Calculated properties

Compound & Symmetry & Case & Functional & Cleavage energy [J/m2] \\
\hline
hafnium zirconium titanium selenide Hf2ZrTiSe8 & C2/m & atomically thin sheet, number of layers: 3 & HSE06+D3 & 0.27 \\
hafnium platinum sulfide HfPt3S8 & C2/m & atomically thin sheet, layer count 1 & HSE06+D3 & 0.27 \\
Sc2S2BrI & Pmm2 & atomically thin sheet, layer count 1 & r2SCAN+D3(BJ) & 0.22 \\
CdI2 (cadmium iodide) & P-3m1 & atomically thin sheet, number of layers: 3 & rVV10 & 0.29 \\
ZrSe2 (zirconium diselenide) & P6_3mc & atomically thin sheet, number of layers: 4 & DFT-LDA & 0.20 \\
Sb6SSe3Te5 & Cm & atomically thin sheet, layer count 1 & r2SCAN+D3(BJ) & 0.31 \\
InGa5TeSe5 & Cm & atomically thin sheet, number of layers: 2 & rVV10 & 0.33 \\
Bi4Sb2Se4Te5 & Cm & atomically thin sheet, layer count 1 & DFT-LDA & 0.26 \\
niobium tungsten molybdenum selenide NbWMoSe6 & Cm & atomically thin sheet, layer count 1 & r2SCAN+D3(BJ)-ATM & 0.37 \\
In4Se3S & P2/m & atomically thin sheet, layer count 1 & HSE06+D3 & 0.19 \\
hafnium zirconium tin sulfide Hf2ZrSnS8 & C2/m & atomically thin sheet, layer count 1 & rVV10 & 0.35 \\
lead manganese bromide PbMnBr4 & P2/m & atomically thin sheet, layer count 1 & r2SCAN+rVV10 & 0.18 \\